| Compound | Space group | Functional | Remark | Result |
|---|---|---|---|---|
| potassium mercury cobalt chloride KHgCoCl5 | C2/c | HSE06 hybrid DFT | - | computed min. direct gap 3.38 eV; computed E_g (with SOC) 3.13 eV |
| intermetallic La3Sn4Bi | I4/mcm | r2SCAN meta-GGA | metallic, and in good metals electrons carry most of the heat | B/G 2.06; compressional wave velocity 3.48 km/s; S-wave velocity V_S 1.89 km/s; average speed of sound 2.11 km/s; Debye temperature 201 K; theoretical minimum κ_L 0.41 W/(m·K) |
| cesium rubidium lanthanum fluoride CsRb2LaF6 | C2/m | r2SCAN meta-GGA | - | E_form -3.5 eV atom⁻¹ |
| strontium vanadium molybdenum oxide Sr4VMoO8 | C2/m | r2SCAN+U shifted to the HSE06 gap | - | n(589 nm) at 45° from c 1.72; refractive index n_b at 589 nm 2.15; principal refractive index at 589 nm (45° from a) 2.46 |
| barium gold fluoride BaAuF | Cmcm | r2SCAN+rVV10 | - | density of states at the Fermi energy 0.063 per eV per atom |
| potassium protactinium neptunium selenide K2PaNp2Se6 | C2/m | r2SCAN+rVV10 shifted to the HSE06 gap | - | computed absorption onset energy minus bandgap 0.07 eV; energy at which direct absorption first reaches 10 per micrometre 2.79 eV; direct-transition absorption coefficient α(589 nm) 0.00 per μm; ideal PCE at 0.5 μm absorber thickness (direct transitions only) 16.5 % |
| potassium yttrium scandium sulfide K3Y2ScS6 | C2/m | r2SCAN+SOC | - | SOC-induced valence-band spin splitting 0.00 meV; spin-splitting parameter α of the valence band 0.00 eV Å; conduction-electron spin splitting 0.00 meV; conduction-band spin-splitting coefficient α 0.00 eV Å |
| lanthanum neptunium oxide LaNp2O6 | P-1 | r2SCAN+U | - | onset of opposite-spin states below the top of the valence band 1.43 eV; opposite-spin conduction band edge above the CBM 0.92 eV |
| cesium ruthenium oxide Cs2RuO4 | Pnma | HSE06 hybrid DFT | - | computed band gap 2.7 eV |
| yttrium niobium platinum germanide Y2NbPt3Ge4 | P-4m2 | r2SCAN meta-GGA | - | resistivity × MFP, worst axis 218 ×10⁻¹⁶ Ω m² |
| Sn3SbAs2 | Fmm2 | r2SCAN+rVV10 | - | C_abs/V of a small sphere in water (400–700 nm) 7.6 μm²/μm³; C_abs/V of a small sphere in water (700–1350 nm) 3.6 μm²/μm³ |
| intermetallic TiTaFeRu | F-43m | r2SCAN meta-GGA | - | Ru 4d orbital occupancy per atom 7.3; occupied Ru 4d band centre relative to E_F -3.41 eV |